Within r2SCAN (on a learned potential's structures, which DFT didn't relax again where its forces were small, with any size correction from that potential's own relaxations), LiFeO₂ (C2/m) (ion: Li, by: vacancy, directions: 1) is found to have a Li vacancy migration barrier along the lowest-energy path of 0.22 eV.